[GGA-PBEsol] ordered In0.5Ga0.5P (space group No. 156), P = 0.5 GPa: lattice parameter a = 3.976 Å, unit-cell parameter c = 6.581 Å, ρ = 4.542 g/cm³, ⟨d_NN⟩ = 2.400 Å, shortest In–X distance (X in the first shell) = 2.488 Å, distance from In to its farthest first-shell neighbor = 2.539 Å
[r²SCAN] SrMg2TeO6 (space group R-3), at 5 GPa: volume strain ε_V = -3.432 %
[GGA-PBEsol] TaNbMoP3 (space group No. 8) (remark: without LO-TO splitting): top zone-centre optical mode = 417 cm⁻¹
[vdW-DF2] Li5Br4F (space group No. 166): average electron effective mass = 0.61 mₑ
[TASK] PdTeSe4 (space group No. 12): calculated E_gap = 0.00 eV
[GFN1-xTB (tight binding)] 3C-carborundum, biaxial ε_∥ = +1%, (111) plane: strain energy per atom = 3.406 meV/atom, average in-plane stress (σ_xx + σ_yy)/2 (tensile > 0) = 4.762 GPa
[GGA-PBEsol] sodium tetrafluorobromate(III) (space group No. 82) (remark: without LO-TO splitting): top zone-centre optical mode = 526 cm⁻¹
[MACE-MPA-0 (machine-learned potential)] Ba2Cu3 (space group No. 166): c44 = 17.36 GPa, Poisson's ratio (Voigt–Reuss–Hill average) = 0.285, longitudinal sound velocity v_l (polycrystalline) = 2.895 km s⁻¹, aggregate shear-wave velocity V_S = 1.587 km s⁻¹, Debye temperature from elastic constants = 170.3 K